{"compound": "amorphous phase of In-Ga-Zn-O with 4:2:3 cation stoichiometry", "system": "Zn atom (bonded to 4 O at 1.95 to 2.02 Å), non-defective cell, melt-quench realization 5", "method": "HSE06 on r2SCAN geometries", "remark": "such values missed their lab check; a learned potential made the glass", "quadrupole coupling C_Q of ⁶⁷Zn [MHz]": 19.4}
{"compound": "amorphous phase of InGaZnO4 (270 K/ps quench)", "system": "Zn atom (bonded to 4 O at 1.90 to 2.12 Å), non-defective cell, melt-quench realization 6", "method": "DFT (r2SCAN)", "remark": "such values missed their lab check; a learned potential made the glass; the sign means little, as η is near 1", "quadrupole coupling C_Q of ⁶⁷Zn [MHz]": 24.6, "field-gradient asymmetry η": 0.94}
{"compound": "amorphous In-Ga-Zn oxide (In:Ga:Zn = 1:1:4)", "system": "Zn atom (bonded to 3 O and 1 H; to 4 O without the defect; 1.72 Å from the defect) at an O vacancy holding one H (charge -1; as H on metal; the missing O was bonded to 2 Ga and 1 Zn; nearest metals Ga at 1.8 Å, Zn at 1.9 Å, Ga at 2.7 Å, Ga at 3.1 Å and Ga at 3.4 Å)", "method": "DFT (r2SCAN)", "remark": "such values missed their lab check; a learned potential made the glass; it may ionize in a larger cell; metals trap two of the electrons, and in HSE06 such forms are almost never as stable as charge +1", "quadrupole coupling C_Q of ⁶⁷Zn [MHz]": 19.9, "field-gradient asymmetry η": 0.28}
{"compound": "amorphous phase of In-Ga-Zn-O with 5:1:6 cation stoichiometry", "system": "Zn atom (bonded to 4 O at 1.95 to 1.99 Å), non-defective cell, melt-quench realization 4", "method": "HSE06 on r2SCAN geometries", "remark": "such values missed their lab check; a learned potential made the glass; the sign means little, as η is near 1", "quadrupole coupling C_Q of ⁶⁷Zn [MHz]": 13.6}
{"compound": "amorphous In-Zn-O with In:Zn = 1:2", "system": "Zn atom (bonded to 5 O; 2.82 Å from the defect) at interstitial H (charge -1; as H on metal; nearest metals Zn at 1.6 Å, In at 2.3 Å, In at 2.5 Å, Zn at 2.8 Å and In at 3.1 Å)", "method": "LAK on r2SCAN geometries", "remark": "such values missed their lab check; a learned potential made the glass; the structure isn't a minimum in HSE06; usually not the lowest form at this charge; includes a lasting rearrangement of the glass", "quadrupole coupling C_Q of ⁶⁷Zn [MHz]": 13.5}
{"compound": "amorphous In-Ga-Zn oxide (In:Ga:Zn = 2:1:1)", "system": "Zn atom (bonded to 4 O; 3.47 Å from the defect) at interstitial H (charge -1; as a hydroxyl; nearest metals Zn at 2.5 Å, Zn at 2.6 Å, In at 2.6 Å, In at 2.8 Å and Ga at 2.8 Å)", "method": "LAK on r2SCAN geometries", "remark": "such values missed their lab check; a learned potential made the glass; metals trap two of the electrons, and in HSE06 such forms are almost never as stable as charge +1; includes a lasting rearrangement of the glass; the sign means little, as η is near 1", "quadrupole coupling C_Q of ⁶⁷Zn [MHz]": -27.6}
{"compound": "amorphous phase of In-Ga-Zn-O with 1:3:6 cation stoichiometry", "system": "Zn atom (bonded to 4 O at 1.92 to 2.13 Å), non-defective cell, melt-quench realization 4", "method": "DFT (r2SCAN)", "remark": "such values missed their lab check; a learned potential made the glass", "quadrupole coupling C_Q of ⁶⁷Zn [MHz]": 37.4, "field-gradient asymmetry η": 0.46}
{"compound": "amorphous phase of In-Ga-Zn-O with 1:3:2 cation stoichiometry", "system": "Zn atom (bonded to 4 O; 2.50 Å from the defect) at interstitial H (charge +1; as a hydroxyl; nearest metals Zn at 2.4 Å, Zn at 2.5 Å, In at 2.6 Å, Zn at 2.7 Å and Zn at 3.0 Å)", "method": "HSE06 on r2SCAN geometries", "remark": "such values missed their lab check; a learned potential made the glass", "quadrupole coupling C_Q of ⁶⁷Zn [MHz]": -21.5}
{"compound": "amorphous phase of In-Ga-Zn-O with 1:1:2 cation stoichiometry", "system": "Zn atom (bonded to 4 O at 1.84 to 2.26 Å), non-defective cell, melt-quench realization 2", "method": "HSE06 on r2SCAN geometries", "remark": "such values missed their lab check; a learned potential made the glass", "quadrupole coupling C_Q of ⁶⁷Zn [MHz]": -42.3}